Formula, Symmetry, Case, Method, Remark, Quadrupole coupling eQVzz/h of ¹⁴N [MHz], Net spin on the atom (in its Voronoi cell) [electrons]
AlN, -, "Ca-Zr pair (Ca_Al–Zr_Al), charge +1, spin 1/2, about C1 symmetry, nucleus: N with 4 Al at 1.85 to 1.90 Å, 2.76 Å from the atom with the most spin", r²SCAN on HSE06 geometries, -, -0.09, 0.072
Si2N2O, Cmc21, "P on Si's site next to P on Si's site, charge +1, spin 1/2, about C1 symmetry, nucleus: N with 1 P at 1.66 Å and 2 Si at 1.74 to 1.75 Å, 1.66 Å from the atom with the most spin", r²SCAN on HSE06 geometries, this charge is never the stable one, -2.70, 0.111